1. lanthanum yttrium germanide LaY₂Ge₄ in Immm, orthorhombic: r²SCAN formation energy -0.87 eV/atom
2. strontium nickel arsenide Sr₂NiAs₃ in Fmmm, orthorhombic: r²SCAN formation energy -0.87 eV/atom
3. cesium sodium titanium chloride CsNa₂TiCl₆ in P1, triclinic: r2SCAN+U+rVV10 formation energy -2.04 eV/atom
4. La-Y-Sc-Bi compound LaY₂ScBi₄ in P2/m, monoclinic: r2SCAN+rVV10 formation energy -1.07 eV/atom
5. gallium molybdenum oxide GaMoO₂ in P2/c, monoclinic: r2SCAN+U formation energy -1.48 eV/atom
6. C20H22N8Pd in P-1: r2SCAN+rVV10 formation energy -0.04 eV/atom
7. cobalt iridium fluoride CoIrF₆ in R3̄, rhombohedral: r2SCAN+U formation energy -1.94 eV/atom
8. lithium scandium hafnium oxide LiScHfO₄ in Imma, orthorhombic: r²SCAN formation energy -3.40 eV/atom
9. Sc-Pd-Au compound Sc₃Pd₂Au₂ in C2/m, monoclinic: r²SCAN formation energy -0.80 eV/atom
10. CuRb₂ClF₃ in Aea2, orthorhombic: r²SCAN formation energy -2.30 eV/atom
11. Nb2BC in Cmcm: r²SCAN formation energy -0.73 eV/atom
12. ZrNbFe4 in P-3m1: r²SCAN formation energy -0.10 eV/atom
13. Y-Mn-Co compound Y₂Mn₂Co₁₅ in R3̄m, rhombohedral: r²SCAN formation energy -0.11 eV/atom
14. potassium silver fluoride K₃AgF₇ in Cm, monoclinic: r²SCAN formation energy -2.14 eV/atom
15. Pd-Au-Sn compound PdAu₁₄Sn in Amm2, orthorhombic: r²SCAN formation energy -0.04 eV/atom
16. CaMn2O4-type Mn₃O₄: r2SCAN+U formation energy -2.02 eV/atom; vs experiment: Mn3O4 (I41/amd): formation enthalpy -1387.8 kJ/mol (298 K)
17. InHfTe2 in R3m: r2SCAN+rVV10 formation energy -0.63 eV/atom
18. Ca-Pd-Cd compound Ca₂Pd₂Cd in Immm, orthorhombic: r²SCAN formation energy -0.68 eV/atom
19. Li4PbGeO6 in C2: r²SCAN formation energy -1.83 eV/atom
20. thallium calcium plutonium chloride TlCa₂PuCl₈ in P2/m, monoclinic: r2SCAN+U formation energy -2.34 eV/atom
21. Al₂GeTe₄ in I4̄, tetragonal: r2SCAN+rVV10 formation energy -0.30 eV/atom
22. HgCsPO₄ in Pnma, orthorhombic: r²SCAN formation energy -1.91 eV/atom
23. thallium strontium lanthanum chloride TlSrLaCl₆ in P3̄1c, trigonal: r2SCAN+rVV10 formation energy -2.42 eV/atom
24. La3Pd4Ag2 in C2/m: r²SCAN formation energy -0.66 eV/atom
25. C7H12N2O2 in P-1: r2SCAN+rVV10 formation energy -0.32 eV/atom
26. Ba2Rh3IrSb4 in P-4m2: r²SCAN formation energy -0.72 eV/atom
27. potassium cobalt oxide K₅Co₂O₄ in P1̄, triclinic: r²SCAN formation energy -1.28 eV/atom
28. zirconium tin telluride ZrSnTe₄ in Cmc2₁, orthorhombic: r2SCAN+rVV10 formation energy -0.64 eV/atom
29. Mg8RhGa2 in C2/m: r²SCAN formation energy -0.20 eV/atom
30. monoclinic CdO₂H₂: r²SCAN formation energy -1.16 eV/atom; vs experiment: CdO2H2 (P-3m1): formation enthalpy -560.7 kJ/mol, or -1.162 eV/atom (298.15 K, precipitated)
31. Pd14CuGe in Amm2: r²SCAN formation energy -0.09 eV/atom
32. Mg-Ru compound Mg₈Ru in I4/mmm, tetragonal: r²SCAN formation energy 0.01 eV/atom